Calculated properties

When tetragonal FeBrCl (space group I-4) is calculated with r²SCAN+U, the ρ_calc is 3.85 g cm⁻³ and the energy relative to competing phases is 5 meV per atom.